Calculated properties

unsupported (101) thin film of I41/amd anatase TiO2 with a thickness of 6 metal-atom layers, 2×1 cell, bare, doped with 1 Zr for Ti per 39 Å² cell, dopants in the outermost cation layer
functional: r2SCAN+rVV10
remark: not checked against measurements
mean effective coordination number of Zr: 5.8
mean bond length of Zr: 2.060 Å
mean Bader charge of Zr: 2.64 e
mean change in the bond vectors far from the dopants: 0.01 Å